Simulation summary

BLYP predicts that rhombohedral B₂NSb (R3m, rhombohedral) has a density of states within about 0.2 eV of the Fermi level of 0.185 states/eV per atom and a mean Fermi velocity of 3.789 10⁵ m/s.

SevenNet-0 (machine-learned potential) predicts that Pb2CdF6 (I4/mmm) has a lowest optical phonon at the zone centre (negative if imaginary) of -83.18 cm⁻¹.

PBE predicts that A15 PbV₃ (Pm-3n, cubic) has a computed band gap of 0.00 eV. Experimentally, it has a band gap of 0 eV (A15, a metal, no gap).

PBEsol gives rhombohedral Co₃Fe₃Si₂ (R3m, rhombohedral) (-4.5% biaxial strain parallel to (0001), zero out-of-plane strain) a largest spin moment on one atom of 2.545 μB, an energy relative to the unstrained cell of 93.66 meV/atom and a mean in-plane stress, positive in tension of -33.57 GPa.

PET-OMAD-S (machine-learned potential) gives rhombohedral HfCaNP (R3m, rhombohedral) a volume of 16.1 Å³ per atom.

PBEsol gives tetragonal Cu₂NiCo (P4mm, tetragonal) a volume of 10.8 Å³ per atom.

PBEsol gives tetragonal LiInO (P4/mmm, tetragonal) (-1.5% isotropic strain within the (001) plane) a volume of 12.9 Å³ per atom.

r2SCAN gives tetragonal RuTiPb₂O₆ (I4/m, tetragonal) (-1.6% [001] uniaxial strain) a volume of 12.2 Å³ per atom.